Computed values

- beta-tridymite SiO2 [P63/mmc], +1.6% biaxial strain in the (10-10) plane: DFT (PBE) energy relative to the unstrained cell 6.114 meV/atom, mean in-plane stress, positive in tension 3.555 GPa
- FeNbSe4 [P-6m2], -1.2% biaxial strain in the (0001) plane: DFT-LDA calculated band gap 0.00 eV
- hexagonal ordered Mo0.5W0.5Te2 [No. 187]: rev-vdW-DF2 energy of formation -0.12 eV/atom
- monoclinic CoIrMn2 [No. 12], at 7.5 gigapascals: DFT (PBEsol) (remark: not the ground state) density of states within about 0.2 eV of the Fermi level 1.444 states/eV per atom, mean Fermi velocity 2.859 10⁵ m/s, spin polarisation near the Fermi level -5.14 %, largest spin moment on one atom 0.188 μB
- rhombohedral Bi2NiSiO6 [No. 146]: DFT (PBEsol) net moment 0.20 μB/atom
- rhombohedral ordered CdS0.5Se0.5 [No. 160], (0001) in-plane biaxial strain of +0.5%: PBE+D3 mean electron mass 0.08 m_e
- rhombohedral FePd2Co2 [No. 160]: DFT (PBEsol) density of states within about 0.2 eV of the Fermi level 0.982 states/eV per atom, spin polarisation near the Fermi level -60.20 %, largest spin moment on one atom 2.725 μB
- trigonal ordered Sn0.5Ge0.5O2 [No. 164]: r2SCAN meta-GGA calculated band gap 1.99 eV